1. ZnSnSSe [R-3m, no. 166]: DFT-HSE06 density of electronic states g(E) within roughly 0.2 eV on either side of the Fermi level 0.039 states/eV per atom
2. Mg4PdIn [I422, no. 97]: DFT-r2SCAN density of electronic states g(E) within roughly 0.2 eV on either side of the Fermi level 0.314 states/eV per atom
3. IrAl5 [Pmmm, no. 47]: DFT-r2SCAN density of electronic states g(E) within roughly 0.2 eV on either side of the Fermi level 0.348 states/eV per atom
4. SrPdAg4 [P-6m2, no. 187]: DFT-HSE06 density of electronic states g(E) within roughly 0.2 eV on either side of the Fermi level 0.268 states/eV per atom
5. Fe2GaGe [Fm-3m, no. 225]: revTPSS density of electronic states g(E) within roughly 0.2 eV on either side of the Fermi level 0.873 states/eV per atom, ⟨v_F⟩ 3.031 10⁵ m/s
6. BaYPt2 [P4/mmm, no. 123], in the unit cell of CaYPt2: LDA+SOC density of electronic states g(E) within roughly 0.2 eV on either side of the Fermi level 0.394 states/eV per atom, ⟨v_F⟩ 6.124 10⁵ m/s
7. Co2CuSi2 [P4/mbm, no. 127]: DFT-HSE06 density of electronic states g(E) within roughly 0.2 eV on either side of the Fermi level 0.208 states/eV per atom
8. Ca2PtPd [Fm-3m]: DFT-PBEsol density of electronic states g(E) within roughly 0.2 eV on either side of the Fermi level 0.244 states/eV per atom, G_H 22.96 GPa, VRH Young's modulus 62.34 GPa, C11 87.77 GPa, C12 65.67 GPa, C44 37.29 GPa